a free-standing (101) film of 6 cation layers cut from tetragonal (P42/nmc) ZrO2, indexed on a 3.6 × 3.6 × 5.2 Å cell, bare by one-shot HSE06 on r²SCAN+rVV10 orbitals and geometries (remark: not checked against measurements; the k-mesh can miss a band edge) -> electron affinity E_vac − EC (bulk EC, avg. of both faces) 2.50 eV
a free-standing (001) film of 5 cation layers cut from monoclinic (P21/c) HfO2, bare by one-shot HSE06 on r²SCAN+rVV10 orbitals and geometries (remark: not checked against measurements; the k-mesh can miss a band edge) -> electron affinity E_vac − EC (bulk EC, avg. of both faces) 2.76 eV